Simulation summary

At the HSE12s level, MnP-type nickel monosilicide in Pnma (+4.5% equibiaxial strain in (001)) (remark: doubtful: it relaxed to a cell whose proportions differ from the given one's by over 8%) shows a N(E) within ~0.2 eV of EF of 0.219 states/eV per atom, an energy difference ΔE with respect to the unstrained lattice of 44.22 meV atom⁻¹ and a mean in-plane normal stress in the tension-positive convention of 11.76 GPa.